Computed values

hydrogen-terminated (100) surface of Si0.5Ge0.5 (2×1 reconstruction, one H per dimer atom), reaction Si-H* + ZnEt2 → Si-ZnEt* + C2H6 (ligand exchange on a hydrogen-ended surface), 1.22 nm² supercell
functional: r2SCAN+rVV10
remark: one random arrangement of the alloy
length of the new Zn-Si bond in the product: 2.33 Å

gas-phase silylation Si(CH3)3(N(CH3)2) + SiH4 → CH3N(CH3)Si(CH3)2SiH3 + CH4
functional: r2SCAN-D4//ωB97X-D3(BJ)
remark: not checked against measurements
reaction enthalpy at 298 K: 1.3 kJ/mol

Ge(001)-(2×1):H, neutral B atom on Ge's site, 1.28 nm² supercell
functional: HSE06-D3(BJ)//r2SCAN+rVV10
remark: r2SCAN+rVV10 missed its lab check
segregation energy from the ninth atomic layer to the top atomic layer (negative if favourable): -0.16 eV
segregation energy from the ninth atomic layer to the second atomic layer (negative if favourable): 0.12 eV
segregation energy from the ninth atomic layer to the third atomic layer (between the dimer rows) (negative if favourable): 0.36 eV
segregation energy from the ninth atomic layer to the third atomic layer (under a dimer row) (negative if favourable): -0.04 eV
segregation energy from the ninth atomic layer to the fourth atomic layer (between the dimer rows) (negative if favourable): 0.24 eV
segregation energy from the ninth atomic layer to the fourth atomic layer (under a dimer row) (negative if favourable): -0.12 eV

Si dangling-bond defect (one Ge, one O and one Si neighbor) after F addition near the boundary between HfO2/SiO2 and Si0.5Ge0.5(001) strained to the Si lattice parameter, interface 4: lower (001) face of Si0.5Ge0.5 abutting SiO2, 0.4 Å into Si0.5Ge0.5
functional: HSE06
remark: one site in one model
net spin moment (charge state 0): 0.00 μB
length of the F atom's shortest bond, to Si (charge state 0): 1.597 Å
intrinsic atomic orbital (IAO) charge of the F atom (charge state 0): -0.54 e

surface reaction NH3* + F* ⟶ NH2* + HF* on the Al/Ir-terminated IrAl(110) slab
functional: optB88-vdW//rev-vdW-DF2
remark: not checked against measurements
reaction energy (each species adsorbed separately): 0.85 eV

an isolated pair of neutral O and Zr atoms, lowest electronic state found, classical scattering by the repulsive part of the potential, O striking Zr at rest, by laboratory energy
functional: scalar-relativistic r2SCAN
remark: not checked against measurements
nuclear stopping cross section (at 118 eV): 75.7 eV Å²
nuclear stopping cross section (at 353 eV): 142 eV Å²
nuclear stopping cross section (at 1175 eV): 235 eV Å²
nuclear stopping cross section (at 3526 eV): 314 eV Å²

4H-SiC, Ta_{i}, net magnetization 0 μB (q = +3), 1 μB (q = +2)
functional: r2SCAN
remark: such energies were too low in their lab check
vertical emission energy if radiative (electron capture at charge +3): 1.52 eV
vertical photoionization energy (electron release from charge +2): 2.33 eV
vertical emission energy if radiative (hole capture at charge +2): 0.28 eV
vertical photoionization energy (hole release from charge +3): 1.09 eV

bare C54-TiSi2(001), surface Ti atom (bonded to 8 Si, and to Cl and Mo of the adsorbate; 0.1 Å above the adsorbate-free surface's top heavy atom) beside reacted MoO2Cl2 (split into ClMoO2 (on Si and Ti) and Cl (on Ti)), coverage 0.64 per nm²
functional: RPBE ΔSCF on r2SCAN+rVV10 geometries
remark: its lab check passed, but had no case like this; the thin slab distorts; the surface is metastable, as it has a lower form; its calibration, in a metal, may not carry over; other products may be lower
core-level Ti 2p3/2 binding energy (from the Fermi level, calibrated to one measured line): 453.97 eV